DFT results

[PET-OMAD-S (machine-learned potential)] Cd4Be2STe5 in P3m1, #156 (remark: without LO-TO splitting): highest-frequency Γ mode without LO–TO splitting = 509 cm-1
[PBEsol] Cd2SrWO6 in C2/m, #12 (remark: without LO-TO splitting): highest-frequency Γ mode without LO–TO splitting = 792 cm-1
[PBEsol] CoBiS in Pmn21 (remark: without LO-TO splitting): highest-frequency Γ mode without LO–TO splitting = 345 cm-1
[PBEsol] RbAgCl2 in P4/nmm, #129 (remark: without LO-TO splitting): highest-frequency Γ mode without LO–TO splitting = 239 cm-1
[WC] LaInSeS in Pm, #6 (remark: without LO-TO splitting): highest-frequency Γ mode without LO–TO splitting = 205 cm-1
[HSE06] L12 Fe3Ga in Pm-3m (remark: without LO-TO splitting): highest-frequency Γ mode without LO–TO splitting = 288 cm-1
[PET-OMat-S (machine-learned potential)] InGa3Al4P8 in R3m, #160 (remark: without LO-TO splitting): highest-frequency Γ mode without LO–TO splitting = 456 cm-1
[r2SCAN] HfCoNiSi3 in R3m, -0.5% biaxial strain in the (0001) plane (remark: without LO-TO splitting): highest-frequency Γ mode without LO–TO splitting = 353 cm-1
[PET-OMat-S (machine-learned potential)] NiZn2 in P-3m1 (remark: without LO-TO splitting): highest-frequency Γ mode without LO–TO splitting = 233 cm-1
[r2SCAN] SrTiPt2Al in I-4m2 (remark: without LO-TO splitting): highest-frequency Γ mode without LO–TO splitting = 306 cm-1
[PBEsol] LaAu3Cu2 in P6/mmm (remark: without LO-TO splitting): highest-frequency Γ mode without LO–TO splitting = 228 cm-1
[PBEsol+D3] HgZn2SSe2 in P3m1, #156 (remark: without LO-TO splitting): highest-frequency Γ mode without LO–TO splitting = 325 cm-1
[r2SCAN] SrBi2S6 in P-31m (remark: without LO-TO splitting): highest-frequency Γ mode without LO–TO splitting = 300 cm-1
[PET-MAD-S 1.6 (machine-learned potential)] Cd2SrS3 in Immm (remark: without LO-TO splitting): highest-frequency Γ mode without LO–TO splitting = 280 cm-1
[PBEsol+D3(BJ)] Fr2PdH6 in Fm-3m, #225, at 3 GPa (remark: without LO-TO splitting): highest-frequency Γ mode without LO–TO splitting = 1982 cm-1
[rVV10] ZrSSe in P2_1/m, #11 (remark: without LO-TO splitting): highest-frequency Γ mode without LO–TO splitting = 302 cm-1